DFT results

When Lu2Pd2Pb (space group No. 127) is calculated with r²SCAN, the formation enthalpy is -0.86 eV atom⁻¹.
We ran r²SCAN+rVV10 on HfOSe (space group P213) and found that its formation enthalpy is -2.66 eV atom⁻¹.
We ran r²SCAN on Ge2Nb3Te5 (space group No. 221) and found that its formation enthalpy is -0.31 eV atom⁻¹.
When ScIr2O6 (space group No. 162) is calculated with r²SCAN, the formation enthalpy is -1.60 eV atom⁻¹.
We ran r²SCAN on RuAsP (space group No. 31) and found that its formation enthalpy is -0.56 eV atom⁻¹.
We ran HSEsol on Sb2SiO5 (space group No. 4) and found that its formation enthalpy is -1.89 eV atom⁻¹.
When Sr3Ru3O13 (space group No. 2) is calculated with r²SCAN, the formation enthalpy is -1.68 eV atom⁻¹.
We ran r²SCAN+U on AgCu5Ge5BO18 (space group P1) and found that its formation enthalpy is -1.39 eV atom⁻¹.